the reaction Rh(CH3NC(CH3)NCH2)(CO)2* → Rh(CO)2* + CH3NC(CH3)NCH2* on Rh(111); rev-vdW-DF2 (remark: this method missed its lab check; a bond is so stretched that an adsorbate may be little more than its pieces; a ligand is bound by another atom than usual); Ea from the adsorbed reactant: 0.38 eV
amorphous indium-gallium oxide (1:5 In:Ga), O atom (of a hydroxyl; neighbours Ga at 1.98 Å (which has 5 O), In at 2.29 Å (5 O), In at 2.57 Å (4 O); H at 0.976 Å; 0.98 Å from the defect) at interstitial H (charge -1; as a hydroxyl; nearest metals Ga at 2.6 Å, Ga at 2.6 Å, In at 2.8 Å, Ga at 3.1 Å and Ga at 3.1 Å); HSE06 on r2SCAN geometries (remark: such values missed their lab check; a learned potential made the glass; metals trap two of the electrons, and in HSE06 such forms are almost never as stable as charge +1); oxygen-17 quadrupolar coupling C_Q: -5.82 MHz; EFG tensor asymmetry: 0.66
gaseous Ga(EtCp)Me2, name: (ethylcyclopentadienyl)dimethylgallium; B2GP-PLYP-D3(BJ)//ωB97X-D3(BJ) (remark: not checked against measurements); vertical IP: 8.06 eV; IP_ad (cation rearranges during geometry optimization): 7.40 eV; AEA: 0.13 eV; vertical electron detachment energy of the anion: 1.15 eV
α-quartz silica (space group P3_221), arsenic–boron defect pair (AsSi–BSi), in its lowest form at each charge; HSE06 (remark: not checked against measurements); Ω_rel for q = +1 with EF at the valence-band maximum: -23.9 Å3; ΔV_rel (q = +1, EF = EC): -7.1 Å3
the reaction SiF4* → SiF3* + F* on Si-terminated MnP-type RhSi(011) (axes b < a < c); r2SCAN+rVV10//rev-vdW-DF2 (remark: not checked against measurements); reaction energy relative to isolated adsorbed species, without coadsorbate interactions: -1.10 eV
gas-phase dissociative ionization e⁻ + SnMe2(vinyl) → SnMe(vinyl) + CH3⁺ + 2 e⁻; ωB97M-V//ωB97X-D3(BJ) (remark: not checked against measurements); thermodynamic threshold (T = 0 K): 11.33 eV
Ta(NH3)Br* decomposition to TaBr* and NH3* over the N-terminated (10-11) facet of epsilon-TaN; RPBE//rev-vdW-DF2 (remark: this method puts whole depositions too far uphill); reaction energy relative to isolated adsorbed species, without coadsorbate interactions: -0.40 eV
the gas-phase dissociative ionization e⁻ + VCl2 → VCl + Cl⁺ + 2 e⁻; B2GP-PLYP-D3(BJ)//ωB97X-D3(BJ) (remark: not checked against measurements); thermodynamic threshold (T = 0 K): 17.68 eV